Formula, Theory, Remark, Result
"glassy Si-Al-Sr-O-N (cation ratio Si:Al:Sr = 58:33:9, N/(N+O) = 0.5)", r2SCAN+rVV10, a learned potential made the glass, mass per unit volume 3.082 g/cm³; modulus of elasticity in tension 149 GPa; cation coordination number (mean) 4.37; average bond length 1.894 Å; formation energy -2.08 eV per atom
melt-quenched amorphous Co–Y (81 at.% Co and 19 at.% Y), DFT (r2SCAN), a learned potential made the glass, mass per unit volume 7.458 g/cm³; average bond length 2.708 Å; formation energy 0.0144 eV per atom